Simulation summary

Crystal & Space group & System & Method & Remark & ΔE_f [eV] \\
\hline
CoTeBr & Pmmn, orthorhombic & neutral bromine-on-tellurium antisite (Br_Te), 24-atom supercell, referenced to the pure elements & SevenNet-l3i5 (machine-learned potential) & doubtful: it includes the strain energy of another functional's geometry & 0.15 \\
Ca2MgNi4Sb3 & P-4m2 & neutral Sb vacancy (5-fold site), 30-atom cell, from the pure elements & r²SCAN & - & 2.97 \\
Ta₂AlC & R3m, rhombohedral & neutral carbon vacancy (V_C), 28-atom supercell, referenced to the pure elements & r2SCAN+SOC & doubtful: it includes the strain energy of another functional's geometry & 2.25 \\
Sr₄Mg₃Al & P4/mmm, tetragonal & neutral strontium-on-magnesium antisite (Sr_Mg) (8-fold site), 32-atom supercell, referenced to the pure elements & r²SCAN & - & 0.55 \\
MgLa₃In₁₂ & P4/mmm, tetragonal & neutral indium vacancy (V_In) (site 4 of 5), 32-atom supercell, referenced to the pure elements & MACE-MPA-0 (machine-learned potential) & - & 1.34 \\
CuInAl₄O₈ & F4̄3m, cubic & neutral aluminum-on-indium antisite (Al_In), 56-atom supercell, referenced to the pure elements & HSE & doubtful: it includes the strain energy of another functional's geometry & -3.56 \\
Pb₂CdTe₃ & P3̄m1, trigonal & neutral cadmium vacancy (V_Cd), 24-atom supercell, referenced to the pure elements & r²SCAN & - & 1.89 \\
Cu₉Zn₂Ge & P4/mmm, tetragonal & neutral interstitial boron atom (Bᵢ), 48-atom supercell, referenced to the pure elements & vdW-DF3-opt2 & doubtful: it includes the strain energy of another functional's geometry & 2.24 \\
SrCuSi3 & I4mm & neutral Cu vacancy, 25-atom cell, from the pure elements & r2SCAN+D3(BJ)-ATM & - & 1.68 \\
Ba₅Au₂O₈ & I4/mmm, tetragonal & neutral oxygen vacancy (V_O), 30-atom supercell, referenced to the pure elements & mBEEF & - & 2.60 \\
Ga₈N₇P & Cm, monoclinic & neutral gallium vacancy (V_Ga) (site 4 of 6), 32-atom supercell, referenced to the pure elements & vdW-DF2 & doubtful: it includes the strain energy of another functional's geometry & 1.11 \\
CeNi₂Si₂ & I4/mmm, tetragonal & neutral cerium-on-nickel antisite (Ce_Ni), 25-atom supercell, referenced to the pure elements & HSE & doubtful: it includes the strain energy of another functional's geometry & 3.00 \\
ScSbSeTe₂ & C2/m, monoclinic & neutral selenium vacancy (V_Se) (next to 6 Sc), 30-atom supercell, referenced to the pure elements & SevenNet-l3i5 (machine-learned potential) & doubtful: it includes the strain energy of another functional's geometry & 3.71 \\
Nb2Cr3Al & R-3m & neutral Nb vacancy, 24-atom cell, from the pure elements & GGA-PBEsol & - & 4.85 \\
Cd₆S₅Se & Pmmm, orthorhombic & neutral interstitial cadmium (Cdᵢ), 24-atom supercell, referenced to the pure elements & SevenNet-0 (machine-learned potential) & - & 1.86 \\
SnGe₂Si₉ & Cm, monoclinic & neutral interstitial fluorine atom (Fᵢ), 36-atom supercell, referenced to the pure elements & LDA & doubtful: it includes the strain energy of another functional's geometry & -2.26 \\
CaZrFe₄Si₄ & P4/mmm, tetragonal & neutral silicon vacancy (V_Si) (4-fold site), 40-atom supercell, referenced to the pure elements & r²SCAN & doubtful: it relaxed to a cell whose proportions differ from the given one's by over 8% & 2.25 \\
HfAgZn₁₄ & Amm2, orthorhombic & neutral zinc vacancy (V_Zn) (next to 12 Zn), 32-atom supercell, referenced to the pure elements & GGA-PBEsol & - & 0.61 \\
Sc₄AsBi₃ & Cmmm, orthorhombic & neutral bismuth vacancy (V_Bi) (site 1 of 2), 32-atom supercell, referenced to the pure elements & r2SCAN+SOC & doubtful: it includes the strain energy of another functional's geometry & 2.61 \\
YOs2Si2 & I4/mmm & neutral Os-on-Si antisite, 25-atom cell, from the pure elements & BEEF-vdW & doubtful: it includes the strain energy of another functional's geometry & 2.57 \\
Ca₃Sn & P6₃/m, hexagonal & neutral interstitial calcium (Caᵢ), Ca-rich case, periodic cell with 24 atoms & r²SCAN & - & 3.37 \\
Sc3Co2Zn3 & P-62m & neutral Zn vacancy, 24-atom cell, from the pure elements & GGA-PBEsol & - & 1.37 \\
In₂GaAl₃Sb₆ & P1, triclinic & neutral antimony vacancy (V_Sb) (site 1 of 3), 36-atom supercell, referenced to the pure elements & PET-OMAD-S (machine-learned potential) & - & 2.49 \\
La₂Ir₃NiP₄ & P4̄m2, tetragonal & neutral lanthanum vacancy (V_La), 40-atom supercell, referenced to the pure elements & vdW-DF-C09 & doubtful: it includes the strain energy of another functional's geometry & 5.73 \\
CdZn₃STe₃ & Pm, monoclinic & neutral tellurium vacancy (V_Te) (site 6 of 6), 32-atom supercell, referenced to the pure elements & r2SCAN+D3(BJ) & - & 3.59 \\
Ga₃Al₅P₆As₂ & Pm, monoclinic & neutral arsenic-on-phosphorus antisite (As_P) (site 1 of 6), 32-atom supercell, referenced to the pure elements & PET-OMat-S+D3(BJ) (machine-learned potential) & - & 0.33 \\
MgAu₆ & P4/mmm, tetragonal & neutral magnesium vacancy (V_Mg), Mg-rich case, periodic cell with 28 atoms & MACE-MPA-0 (machine-learned potential) & - & 1.92 \\
Zn₂SnSiN₄ & I4̄, tetragonal & neutral tin vacancy (V_Sn), 40-atom supercell, referenced to the pure elements & r²SCAN & - & 6.65 \\
Ca2ZnSn & P4/mmm & neutral Ca interstitial, 32-atom cell, from the pure elements & rev-vdW-DF2 & doubtful & 1.11 \\
SnGe₇Se₇Te & Pmm2, orthorhombic & neutral selenium vacancy (V_Se) (site 3 of 5), 32-atom supercell, referenced to the pure elements & LDA & doubtful: it includes the strain energy of another functional's geometry & 2.36 \\
Cu₃SbTe₄ & I4̄2m, tetragonal & neutral copper vacancy (V_Cu) (site 1 of 2), 40-atom supercell, referenced to the pure elements & MACE-MPA-0 (machine-learned potential) & - & 0.44 \\
Al6NP4As & Pm & neutral P-on-As antisite, 48-atom cell, from the pure elements & GGA-PBEsol & - & -0.46 \\